Computed values

| compound | system | functional | remark | result |
|---|---|---|---|---|
| amorphous InGaZnO4 | O atom (bonded to 1 In, 2 Ga and 1 Zn; 2.65 Å from the defect) at an O vacancy holding two H (charge +2; as one H on metal and a hydroxyl; the missing O was bonded to 2 Ga and 1 Zn; nearest metals Ga at 2.0 Å, Zn at 2.1 Å, Ga at 2.5 Å, Ga at 3.1 Å and In at 3.4 Å) | LAK on r²SCAN geometries | such values missed their lab check; a learned potential made the glass | ¹⁷O quadrupole coupling constant (C_Q) 2.98 MHz |
| amorphous In-Ga-Zn oxide (In:Ga:Zn = 2:3:1) | O atom (bonded to 1 In and 2 Ga; 2.12 Å from the defect) at an O vacancy (charge +2; the missing O was bonded to 1 In, 2 Ga and 1 Zn; nearest metals Ga at 1.9 Å, Ga at 2.2 Å, Zn at 2.3 Å, In at 2.7 Å and Ga at 3.0 Å) | r2SCAN | such values missed their lab check; a learned potential made the glass | ¹⁷O quadrupole coupling constant (C_Q) 6.27 MHz; quadrupolar asymmetry 0.16 |
| In-Ga-Zn oxide (amorphous, 4:2:3 metal atomic ratio) | O atom (bonded to 2 In and 2 Zn at 2.05 to 2.14 Å), quenched, defect-free, sample ID 3 | HSE06 on r²SCAN geometries | such values missed their lab check; a learned potential made the glass | ¹⁷O quadrupole coupling constant (C_Q) 1.55 MHz |
| In-Ga-Zn oxide (amorphous, 3:1:2 metal atomic ratio) | O atom (bonded to 1 In, 1 Ga and 1 Zn; 2.87 Å from the defect) at interstitial H (charge +1; as a hydroxyl; nearest metals Zn at 2.3 Å, Zn at 2.5 Å, Zn at 2.5 Å, In at 2.6 Å and In at 2.7 Å) | r2SCAN | such values missed their lab check; a learned potential made the glass; the sign means little, as η is near 1 | ¹⁷O quadrupole coupling constant (C_Q) -5.19 MHz; quadrupolar asymmetry 0.91 |
| amorphous form of Ga<sub>2</sub>O<sub>3</sub> | O atom (bonded to 3 Ga; 2.89 Å from the defect) at an O vacancy (charge 0; the missing O was bonded to 3 Ga; nearest metals Ga at 1.4 Å, Ga at 1.5 Å, Ga at 2.3 Å, Ga at 3.2 Å and Ga at 3.6 Å) | r2SCAN | such values missed their lab check; a learned potential made the glass | ¹⁷O quadrupole coupling constant (C_Q) 3.91 MHz; quadrupolar asymmetry 0.41 |
| amorphous In-Ga-Zn oxide (In:Ga:Zn = 2:2:1) | O atom (bonded to 2 In and 1 Ga at 1.88 to 2.18 Å), defect-free, quenched sample 1 | r²SCAN with semicore states | such values missed their lab check; a learned potential made the glass | ¹⁷O quadrupole coupling constant (C_Q) 4.97 MHz |
| In-Ga-Zn oxide (amorphous, 1:3:2 metal atomic ratio) | O atom (bonded to 1 In, 1 Ga and 2 Zn at 2.01 to 2.21 Å), quenched, defect-free, sample ID 4 | r2SCAN | such values missed their lab check; a learned potential made the glass | ¹⁷O quadrupole coupling constant (C_Q) -2.42 MHz; quadrupolar asymmetry 0.70 |
| In-Ga-Zn oxide (amorphous, 4:1:1 metal atomic ratio) | O atom (bonded to 3 In and 1 Zn; 3.96 Å from the defect) at an O vacancy holding two H (charge +2; as one H on metal and a hydroxyl; the missing O was bonded to 2 In, 1 Ga and 1 Zn; nearest metals In at 1.6 Å, Ga at 2.4 Å, In at 2.5 Å, Zn at 2.8 Å and In at 3.7 Å) | HSE06 on r²SCAN geometries | such values missed their lab check; a learned potential made the glass | ¹⁷O quadrupole coupling constant (C_Q) 1.49 MHz |
| In-Ga-Zn oxide (amorphous, 5:1:3 metal atomic ratio) | O atom (bonded to 1 In, 1 Ga and 2 Zn at 1.84 to 2.12 Å), quenched, defect-free, sample ID 4 | r²SCAN with semicore states | such values missed their lab check; a learned potential made the glass | ¹⁷O quadrupole coupling constant (C_Q) -2.50 MHz |
| In-Ga-Zn oxide (amorphous, 1:1:2 metal atomic ratio) | O atom (bonded to 2 In and 2 Zn; 3.17 Å from the defect) at an O vacancy holding two H (charge 0; as two H on metals; the missing O was bonded to 1 In, 1 Ga and 2 Zn; nearest metals In at 1.9 Å, Zn at 2.4 Å, Zn at 2.4 Å, Ga at 2.7 Å and Zn at 3.4 Å) | r2SCAN | such values missed their lab check; a learned potential made the glass; includes a lasting rearrangement of the glass | ¹⁷O quadrupole coupling constant (C_Q) -2.93 MHz; quadrupolar asymmetry 0.60 |
| amorphous oxide of Ga and Zn in the atomic ratio 5:1 | O atom (bonded to 2 Ga and 2 Zn at 1.91 to 2.06 Å), quenched, defect-free, sample ID 2 | r²SCAN with semicore states | such values missed their lab check; a learned potential made the glass | ¹⁷O quadrupole coupling constant (C_Q) 3.14 MHz |
| In-Ga-Zn oxide (amorphous, 3:1:1 metal atomic ratio) | O atom (bonded to 3 In and 1 Zn; 3.53 Å from the defect) at an O vacancy holding one H (charge +1; as H on metal; the missing O was bonded to 3 In and 1 Ga; nearest metals Ga at 2.0 Å, In at 2.3 Å, In at 2.4 Å, In at 2.5 Å and In at 2.9 Å) | HSE06 on r²SCAN geometries | such values missed their lab check; a learned potential made the glass | ¹⁷O quadrupole coupling constant (C_Q) 2.42 MHz |